formula; space group; system; functional; remark; result
AuSbO₂; #11; -; PBEsol; -; "average ε∞ 8.518; long-wavelength index of refraction (isotropic average) 2.918"
YPdAs; #216; -; EV93; doubtful; "average ε∞ 17.37; long-wavelength index of refraction (isotropic average) 4.167"
Ba₂LaNbO₆; #87; -; r2SCAN+D3(BJ)-ATM; -; "average ε∞ 4.496; long-wavelength index of refraction (isotropic average) 2.120; birefringence (ne − no) 0.034"
NaCuC2; P4/mmm; +1% uniaxial strain along [100], other dimensions held; r²SCAN; doubtful; "average ε∞ 4.505; long-wavelength index of refraction (isotropic average) 2.123"